tetragonal (P42/nmc) Hf0.5Zr0.5O2 with Ti on 6.25% of the cation sites, clamped to the polar phase's (111) plane at -2% biaxial strain, in its own lowest orientation, one quasi-random Hf15Zr15Ti2O64 cell / HSE06 on r2SCAN+rVV10 geometries (remark: not checked against measurements; the tetragonal cell is distorted, and is tetragonal only on average) / highest filled level relative to the polar Pca21 film's (aligned at the anions) -0.09 eV / lowest empty level relative to the polar Pca21 film's (aligned at the anions) 0.17 eV
vacancy-compensated Ga-doped Hf$_{0.5}$Zr$_{0.5}$O$_{2}$ in the antipolar Pbca structure, 6.25% Ga on cation sites, 1.56% V_O on O sites, on a (001) polar-phase template at -1% epitaxial strain, in its own energetically favored orientation, one Hf$_{15}$Zr$_{15}$Ga$_{2}$O$_{63}$ quasirandom configuration / HSE06 on r2SCAN+rVV10 geometries (remark: not checked against measurements) / highest filled level relative to the polar Pca21 film's (aligned at the anions) -0.03 eV / lowest empty level relative to the polar Pca21 film's (aligned at the anions) 0.05 eV
antipolar o-phase of Hf$_{0.5}$Zr$_{0.5}$O$_{2}$ with space group P 2_1/b 2_1/c 2_1/a (Pbca), on a (001) polar-phase template at +3% epitaxial strain, in its own energetically favored orientation, one Hf$_{16}$Zr$_{16}$O$_{64}$ quasirandom configuration / HSE06 on r2SCAN+rVV10 geometries (remark: not checked against measurements) / highest filled level relative to the polar Pca21 film's (aligned at the anions) -0.08 eV / lowest empty level relative to the polar Pca21 film's (aligned at the anions) -0.33 eV
vacancy-containing Hf$_{0.5}$Zr$_{0.5}$O$_{2}$, antipolar o-phase (Pbca), 1.56% of O lattice sites unoccupied without compensation, on a (001) polar-phase template at -2% epitaxial strain, in its own energetically favored orientation, one Hf$_{16}$Zr$_{16}$O$_{63}$ quasirandom configuration / HSE06 on r2SCAN+rVV10 geometries (remark: not checked against measurements) / highest filled level relative to the polar Pca21 film's (aligned at the anions) -0.01 eV / lowest empty level relative to the polar Pca21 film's (aligned at the anions) -0.09 eV
Mg-doped polar orthorhombic ZrO$_{2}$ (Pca2₁) with Mg on 3.12% of cation sites and charge-compensating vacancies on 1.56% of O sites, on a (001) polar-phase template at -2% epitaxial strain, in its own energetically favored orientation, one Zr$_{31}$MgO$_{63}$ quasirandom configuration / HSE06 on r2SCAN+rVV10 geometries (remark: not checked against measurements) / highest filled level relative to the polar Pca21 film's (aligned at the anions) -0.05 eV / lowest empty level relative to the polar Pca21 film's (aligned at the anions) -0.05 eV
vacancy-compensated La-doped Hf$_{0.5}$Zr$_{0.5}$O$_{2}$ in the antipolar Pbca structure, 6.25% La on cation sites, 1.56% V_O on O sites, on a (001) polar-phase template at -1% epitaxial strain, in its own energetically favored orientation, one Hf$_{15}$Zr$_{15}$La$_{2}$O$_{63}$ quasirandom configuration / HSE06 on r2SCAN+rVV10 geometries (remark: not checked against measurements) / highest filled level relative to the polar Pca21 film's (aligned at the anions) -0.04 eV / lowest empty level relative to the polar Pca21 film's (aligned at the anions) 0.05 eV
vacancy-containing HfO$_{2}$, antipolar o-phase (Pbca), 1.56% of O lattice sites unoccupied without compensation, clamping: polar-phase (111) plane at +2% biaxial strain, orientation: lowest in energy for this phase, cell: Hf$_{32}$O$_{63}$ / HSE06 on r2SCAN+rVV10 geometries (remark: not checked against measurements) / highest filled level relative to the polar Pca21 film's (aligned at the anions) 0.00 eV / lowest empty level relative to the polar Pca21 film's (aligned at the anions) -0.06 eV
Ba-doped polar orthorhombic HfO$_{2}$ (Pca2₁) with Ba on 3.12% of cation sites and charge-compensating vacancies on 1.56% of O sites, on a (001) polar-phase template at 0% epitaxial strain, in its own energetically favored orientation, one Hf$_{31}$BaO$_{63}$ quasirandom configuration / HSE06 on r2SCAN+rVV10 geometries (remark: not checked against measurements) / highest filled level relative to the polar Pca21 film's (aligned at the anions) 0.00 eV / lowest empty level relative to the polar Pca21 film's (aligned at the anions) 0.00 eV
monoclinic (P21/c) Hf0.5Zr0.5O2 with Al on 6.25% of the cation sites and compensating vacancies on 1.56% of the O sites, clamped to the polar phase's (001) plane at -3% biaxial strain, in its own lowest orientation, one quasi-random Hf15Zr15Al2O63 cell / HSE06 on r2SCAN+rVV10 geometries (remark: not checked against measurements) / highest filled level relative to the polar Pca21 film's (aligned at the anions) -0.04 eV / lowest empty level relative to the polar Pca21 film's (aligned at the anions) -0.04 eV
vacancy-compensated Mg-doped HfO$_{2}$ in the antipolar Pbca structure, 3.12% Mg on cation sites, 1.56% V_O on O sites, on a (111) polar-phase template at +3% epitaxial strain, in its own energetically favored orientation, one Hf$_{31}$MgO$_{63}$ quasirandom configuration / HSE06 on r2SCAN+rVV10 geometries (remark: not checked against measurements) / highest filled level relative to the polar Pca21 film's (aligned at the anions) -0.04 eV / lowest empty level relative to the polar Pca21 film's (aligned at the anions) 0.15 eV
tetragonal HfO$_{2}$:Ce (P42/nmc, Ce at 6.25% of cations), on a (111) polar-phase template at -3% epitaxial strain, in its own energetically favored orientation, one Hf$_{30}$Ce$_{2}$O$_{64}$ quasirandom configuration / HSE06 on r2SCAN+rVV10 geometries (remark: not checked against measurements; the tetragonal cell is distorted, and is tetragonal only on average) / highest filled level relative to the polar Pca21 film's (aligned at the anions) -0.14 eV / lowest empty level relative to the polar Pca21 film's (aligned at the anions) -0.28 eV
polar orthorhombic (Pca21) HfO2 with Al on 6.25% of the cation sites and compensating vacancies on 1.56% of the O sites, clamped to the polar phase's (001) plane at -3% biaxial strain, in its own lowest orientation, one quasi-random Hf30Al2O63 cell / HSE06 on r2SCAN+rVV10 geometries (remark: not checked against measurements) / highest filled level relative to the polar Pca21 film's (aligned at the anions) -0.19 eV / lowest empty level relative to the polar Pca21 film's (aligned at the anions) -0.37 eV
polar orthorhombic (Pca21) ZrO2 with Y on 6.25% of the cation sites and compensating vacancies on 1.56% of the O sites, clamped to the polar phase's (111) plane at -1% biaxial strain, in its own lowest orientation, one quasi-random Zr30Y2O63 cell / HSE06 on r2SCAN+rVV10 geometries (remark: not checked against measurements) / highest filled level relative to the polar Pca21 film's (aligned at the anions) 0.00 eV / lowest empty level relative to the polar Pca21 film's (aligned at the anions) 0.00 eV
HfO$_{2}$:Si (6.25 cat%) in the monoclinic P21/c phase, on a (111) polar-phase template at +1% epitaxial strain, in its own energetically favored orientation, one Hf$_{30}$Si$_{2}$O$_{64}$ quasirandom configuration / HSE06 on r2SCAN+rVV10 geometries (remark: not checked against measurements; the monoclinic phase is strongly distorted) / highest filled level relative to the polar Pca21 film's (aligned at the anions) -0.03 eV / lowest empty level relative to the polar Pca21 film's (aligned at the anions) 0.12 eV
tetragonal Hf$_{0.5}$Zr$_{0.5}$O$_{2}$:Ce (P42/nmc, Ce at 6.25% of cations), on a (111) polar-phase template at +2% epitaxial strain, in its own energetically favored orientation, one Hf$_{15}$Zr$_{15}$Ce$_{2}$O$_{64}$ quasirandom configuration / HSE06 on r2SCAN+rVV10 geometries (remark: not checked against measurements; the tetragonal cell is distorted, and is tetragonal only on average) / highest filled level relative to the polar Pca21 film's (aligned at the anions) -0.08 eV / lowest empty level relative to the polar Pca21 film's (aligned at the anions) 0.04 eV
ZrO$_{2}$ (T phase, P42/nmc symmetry), epitaxial constraint: polar phase (111), biaxial strain -1%, orientation chosen by lowest energy for this phase / HSE06 on r2SCAN+rVV10 geometries (remark: not checked against measurements) / highest filled level relative to the polar Pca21 film's (aligned at the anions) -0.16 eV / lowest empty level relative to the polar Pca21 film's (aligned at the anions) -0.01 eV
vacancy-compensated Sc-doped ZrO$_{2}$ in the antipolar Pbca structure, 6.25% Sc on cation sites, 1.56% V_O on O sites, on a (111) polar-phase template at +3% epitaxial strain, in its own energetically favored orientation, one Zr$_{30}$Sc$_{2}$O$_{63}$ quasirandom configuration / HSE06 on r2SCAN+rVV10 geometries (remark: not checked against measurements; the polar phase is strongly distorted) / highest filled level relative to the polar Pca21 film's (aligned at the anions) -0.03 eV / lowest empty level relative to the polar Pca21 film's (aligned at the anions) 0.08 eV
HfO$_{2}$ (T phase, P42/nmc symmetry), epitaxial constraint: polar phase (111), biaxial strain +1%, orientation chosen by lowest energy for this phase / HSE06 on r2SCAN+rVV10 geometries (remark: not checked against measurements) / highest filled level relative to the polar Pca21 film's (aligned at the anions) -0.17 eV / lowest empty level relative to the polar Pca21 film's (aligned at the anions) 0.09 eV
Sr-doped polar orthorhombic HfO$_{2}$ (Pca2₁) with Sr on 3.12% of cation sites and charge-compensating vacancies on 1.56% of O sites, on a (111) polar-phase template at 0% epitaxial strain, in its own energetically favored orientation, one Hf$_{31}$SrO$_{63}$ quasirandom configuration / HSE06 on r2SCAN+rVV10 geometries (remark: not checked against measurements) / highest filled level relative to the polar Pca21 film's (aligned at the anions) 0.00 eV / lowest empty level relative to the polar Pca21 film's (aligned at the anions) 0.00 eV
monoclinic (P21/c) Hf0.5Zr0.5O2 with Y on 6.25% of the cation sites and compensating vacancies on 1.56% of the O sites, clamped to the polar phase's (111) plane at +2% biaxial strain, in its own lowest orientation, one quasi-random Hf15Zr15Y2O63 cell / HSE06 on r2SCAN+rVV10 geometries (remark: not checked against measurements) / highest filled level relative to the polar Pca21 film's (aligned at the anions) -0.17 eV / lowest empty level relative to the polar Pca21 film's (aligned at the anions) 0.12 eV
strontium-doped tetragonal ZrO$_{2}$ (space group P42/nmc) with Sr on 3.12% of its cation sites and compensating vacancies on 1.56% of its O sites, on a (111) polar-phase template at -3% epitaxial strain, in its own energetically favored orientation, one Zr$_{31}$SrO$_{63}$ quasirandom configuration / HSE06 on r2SCAN+rVV10 geometries (remark: not checked against measurements; the tetragonal cell is distorted, and is tetragonal only on average) / highest filled level relative to the polar Pca21 film's (aligned at the anions) -0.16 eV / lowest empty level relative to the polar Pca21 film's (aligned at the anions) 0.28 eV
ZrO$_{2}$:Ce (6.25 cat%) in the monoclinic P21/c phase, on a (001) polar-phase template at 0% epitaxial strain, in its own energetically favored orientation, one Zr$_{30}$Ce$_{2}$O$_{64}$ quasirandom configuration / HSE06 on r2SCAN+rVV10 geometries (remark: not checked against measurements) / highest filled level relative to the polar Pca21 film's (aligned at the anions) -0.09 eV / lowest empty level relative to the polar Pca21 film's (aligned at the anions) 0.11 eV
tetragonal ZrO$_{2}$:Si (P42/nmc, Si at 6.25% of cations), on a (111) polar-phase template at -1% epitaxial strain, in its own energetically favored orientation, one Zr$_{30}$Si$_{2}$O$_{64}$ quasirandom configuration / HSE06 on r2SCAN+rVV10 geometries (remark: not checked against measurements) / highest filled level relative to the polar Pca21 film's (aligned at the anions) -0.15 eV / lowest empty level relative to the polar Pca21 film's (aligned at the anions) 0.13 eV
Ba-doped polar orthorhombic ZrO$_{2}$ (Pca2₁) with Ba on 3.12% of cation sites and charge-compensating vacancies on 1.56% of O sites, on a (111) polar-phase template at -2% epitaxial strain, in its own energetically favored orientation, one Zr$_{31}$BaO$_{63}$ quasirandom configuration / HSE06 on r2SCAN+rVV10 geometries (remark: not checked against measurements) / highest filled level relative to the polar Pca21 film's (aligned at the anions) 0.00 eV / lowest empty level relative to the polar Pca21 film's (aligned at the anions) 0.00 eV